{"compound": "BiCSc2", "space_group": "P6_3/mmc, No. 194", "method": "r2SCAN+rVV10", "ΔHf [eV/atom]": -0.81}
{"compound": "GaHf3N", "space_group": "Cmcm, No. 63", "system": "(010) slab", "method": "the study of adsorption in HSE06+D4 (starting from r2SCAN's structures)", "E_ads(H) from HSE06+D4 [eV]": -1.348}
{"compound": "O16PdZn7", "space_group": "R-3, No. 148", "method": "HSE06", "calculated Eg [eV]": 3.13}
{"compound": "B1 quicklime", "system": "spin-restricted", "method": "r2SCAN", "calculated min. direct gap [eV]": 4.58, "expt.": "CaO (NaCl type, Fm-3m): smallest direct gap 6.88 eV (single crystal, 2 K, direct gap at X point)"}